First-principles data

Y_Ta in a-Ta<sub>50</sub>Si<sub>20</sub>N<sub>30</sub>, mean over sites
functional: r2SCAN meta-GGA
remark: not checked against measurements; a learned potential made the glass; sites were chosen for an easy hop of the host's atom
dopant–vacancy pair binding energy, adjacent Ta vacancy, positive if attractive: 0.80 eV
E<sub>m</sub> into a neighbouring V_Ta: 0.66 eV
relative activation energy for vacancy hopping vs Ta (barrier difference less binding): -1.94 eV

β-ZrF<sub>4</sub>(100) with one additional formula unit of ZrF<sub>4</sub>, ligand transfer F* + AlCl(CH3)2 → Cl* + AlF(CH3)2, which hands Cl to the added Zr atom (originally bonded to 6 F), 1.54 nm² cell
functional: r2SCAN+rVV10
remark: not checked against measurements
adsorption energy E<sub>ads</sub> prior to reaction, with negative values for exothermic adsorption: -1.64 eV
ΔE<sub>rxn</sub> (separated reactants → separated products): 0.15 eV
E(adsorbed products) − E(separated reactants): -1.89 eV
energy to desorb the gaseous product: 2.04 eV

unsupported 6-cation-layer (111) slab cleaved from ferroelectric o-HfO<sub>2</sub> (Pca21), polar axis c, with 1 × (OH⁻ added on the positive face and H⁺ added on the negative face), doped with 1 Si for Hf per 45 Å² cell, dopants in the middle layers
functional: LDA on r2SCAN+rVV10 geometries
remark: not checked against measurements
E<sub>sol</sub> (α-cristobalite in, m-HfO<sub>2</sub> out): 1.884 eV per Si

MgO [Fm-3m], Al on Mg's site next to Ti on Mg's site, charge 0, spin 3/2, about C2v symmetry
functional: DD-PBE0 on HSE06 geometries
net spin magnetization summed over all Al sites: 0.01 electrons
net spin magnetization summed over all Mg sites: 0.24 electrons
net spin magnetization summed over all O sites: 0.48 electrons
net spin magnetization summed over all Ti sites: 2.27 electrons

α-GaN, Ge atom occupying a Ga lattice site next to a Mn atom occupying a Ga lattice site (Ge<sub>Ga</sub>–Mn<sub>Ga</sub>), charge +1, spin 2, about C1 symmetry, nucleus: Mn with 4 N at 1.92 to 2.08 Å, part of the defect and with the most spin
functional: HSE06 hybrid DFT
remark: transition-metal guests' couplings missed their lab check; the orbital term is left out, and may be large
A<sub>iso</sub>(⁵⁵Mn): -93.3 MHz
⁵⁵Mn dipolar HFC constant (A∥ − A<sub>iso</sub>)/2: -26.3 MHz

(10-10) face of beta-Si<sub>3</sub>N<sub>4</sub> carrying 4.5 NH<sub>2</sub> and 4.5 NH groups per square nanometer, etch step (*N)3Si(NH2) + HCl(g) → (*N)2SiCl(NH2) + *NH (HCl breaking the Si-N back bond), 1.32 nm² cell
functional: transition-state theory on RPBE//r2SCAN+rVV10
remark: r2SCAN+rVV10 missed its lab check on barriers; a higher saddle may lie on the way; a proton is already shared or passed in the adsorbed state; the saddle covers only a later part of the step
base-10 logarithm of the first-order rate constant in s⁻¹ for reaction of the adsorbed reactant at 25 °C: -24.6
base-10 logarithm of the first-order rate constant in s⁻¹ for reaction of the adsorbed reactant at 250 °C: -8.7
base-10 logarithm of the first-order rate constant in s⁻¹ for reaction of the adsorbed reactant at 600 °C: -0.2

clean 2×1-reconstructed Si<sub>0.75</sub>Ge<sub>0.25</sub>(001) surface, band of the Si-H stretch of SiH bonded to three Si (one mode per cell) at the reacting site after the step AsH3(g) → AsH2* + H* (at the two atoms of one dimer (bare Si and bare Si)), 2.4 nm² cell
functional: rev-vdW-DF2
remark: the product may have lower forms
harmonic frequency: 2083 cm⁻¹

Al(N(CH3)2)I adsorbed on Al/Cu-terminated η2-CuAl(001) (axes b < c < a)
functional: r2SCAN+rVV10//rev-vdW-DF2
remark: the same calculation in rev-vdW-DF2 missed its lab check
formation energy w.r.t. Al(s) + CH<sub>4</sub>(g) + NH<sub>3</sub>(g) + HI(g) + H<sub>2</sub>(g): -1.26 eV

amorphous Ga<sub>2</sub>O<sub>3</sub> (a-Ga<sub>2</sub>O<sub>3</sub>), O atom (bonded to 3 Ga; 3.90 Å from the defect) at interstitial H (charge -1; as H on metal; nearest metals Ga at 1.5 Å, Ga at 2.5 Å, Ga at 2.8 Å, Ga at 3.0 Å and Ga at 3.2 Å)
functional: LAK on r2SCAN geometries
remark: such values missed their lab check; a learned potential made the glass; usually not the lowest form at this charge; includes a lasting rearrangement of the glass
¹⁷O quadrupolar coupling constant C_Q: 5.17 MHz

an extra Ir atom in organosilicate glass (SiCOH) with CH2 as a quarter of its bridges, charge +1, mean over cells' lowest sites
functional: r2SCAN meta-GGA
remark: the glass is a bond-switching model
atoms-in-molecules (AIM) charge on Ir: -0.57 e
net spin moment: 0.0 μB

ordered Hf<sub>0.5</sub>Zr<sub>0.5</sub>O<sub>2</sub> [Pc], La atom occupying a Hf lattice site next to a missing O atom (La<sub>Hf</sub>–v<sub>O</sub>), polar orthorhombic phase, Hf and Zr in alternate (001) planes, charge -1, on the O site with 2 Hf at 2.04 to 2.13 Å and 1 Zr at 2.17 Å, atom: Zr with 6 O at 2.06 to 2.30 Å, 2.2 Å from the defect
functional: PBEsol ΔSCF on r2SCAN geometries
remark: such values missed their lab check, which had only other elements
Zr 3d core-level shift relative to the perfect crystal: -1.26 eV

Co solute at the fcc Ir Σ3 (112)[1-10] STGB, substituting for Ir, 2.76 solute atoms per nm²
functional: r2SCAN + Landauer transport
remark: this method missed its lab check on pure metals' clean boundaries; the functionals differ widely on the added resistance; what a magnetic solute adds depends strongly on the functional; the functionals differ on the solute's moment; may not be converged
change in specific resistance relative to the clean grain boundary: 0.116 fΩ m²
areal resistance: 0.691 fΩ m²
mean electron reflectance: 58.0 %
Landauer conductance per unit cross-sectional area: 0.8397 ×10¹⁵ S/m²